Simulation summary

HSE06 ΔSCF on r²SCAN+rVV10 geometries run on OH-terminated α-cristobalite SiO2(101) bearing 4.9 single Si–OH groups per square nanometer, Cl atom (in Cl2H2NV; bonded to V; one of 2 alike) of the adsorbed product of the step O-VCl3* + NH3 → O-VCl2(NH2)* + HCl (earlier: VCl4 binds at O-H and loses Cl as HCl), coverage 0.61 per nm² (remark: not checked against measurements; the product may have lower forms) finished: core-level Cl 2p3/2 binding-energy shift (relative to Cl bonded to H in gaseous HCl) = -2.44 eV
PBEsol ΔSCF on r²SCAN+rVV10 geometries run on Pt(111) (clean surface), Cl atom (bonded to 3 Pt of the surface; one of 2 alike) of the adsorbed product of the step SiH2Cl* → SiH2* + Cl* (earlier: SiH2Cl2 dissociates at its bond to Cl), coverage 0.94 per nm² (remark: not checked against measurements; the program warned about the relaxation's electronic state; the product may have lower forms) finished: core-level Cl 2p3/2 binding-energy shift (relative to Cl bonded to Si in gaseous SiH2Cl2, after adding the adsorbate-free surface's work function) = -2.22 eV
r²SCAN ΔSCF on r²SCAN+rVV10 geometries run on Ru(0001) surface with a 1/4 ML p(2×2) oxygen adlayer in hcp hollow sites, Cl atom (in Cl3Si; bonded to Si, and to Ru of the surface; one of 4 alike) of the adsorbed product of the step Si2Cl6 → SiCl3* + SiCl3* (SiCl3 = trichlorosilyl), coverage 0.99 per nm² (remark: not checked against measurements; the product may have lower forms) finished: core-level Cl 2p3/2 binding-energy shift (relative to Cl bonded to Si in gaseous Si2Cl6, after adding the adsorbate-free surface's work function) = -1.82 eV, initial-state part of the Cl 2p3/2 shift (relative to Cl bonded to Si in gaseous Si2Cl6, after adding the adsorbate-free surface's work function) = 0.76 eV, final-state (screening) part of the Cl 2p3/2 shift (relative to Cl bonded to Si in gaseous Si2Cl6, after adding the adsorbate-free surface's work function) = -2.58 eV
PBEsol ΔSCF on r²SCAN+rVV10 geometries run on clean β-Ga2O3(010) slab, Cl atom (bonded to 2 Ga of the surface) of reacted SiH2Cl2 (split into SiH2 (on O) and 2 × Cl (on Ga)), coverage 0.73 per nm² (remark: not checked against measurements; the surface is metastable, as it has a lower form; other products may be lower) finished: core-level Cl 2p3/2 binding-energy shift (relative to Cl bonded to Si in gaseous SiH2Cl2) = -0.93 eV